Calculated properties

Fe2OsP8Ru (C2/m, no. 12) by HSE06 → shortest center-to-vertex distance in the Fe coordination polyhedron 2.250 angstrom, first-shell Fe bond distance (max.) 2.254 angstrom